Simulation summary

Task: estimate the DFT (r2SCAN) result for Ti<sub>3</sub>SnO<sub>8</sub> (C222, #21).
Answer: mean atomic volume 12.1 Å³ per atom

Q: What does DFT (r2SCAN) give for TaCo<sub>2</sub>B<sub>2</sub> (Fmmm, #69)?
A: The mean atomic volume is 9.5 Å³ per atom.

Q: What does OFR2 give for MgZr<sub>3</sub>N (Pmmm, #47) (under an applied pressure of 4 GPa)?
A: The mean atomic volume is 18.1 Å³ per atom.

Task: estimate the r2SCAN+D3(BJ) result for Sn<sub>2</sub>NbS<sub>3</sub>Se<sub>3</sub> (P3m1, #156) (under an applied pressure of 2 GPa).
Answer: mean atomic volume 22.1 Å³ per atom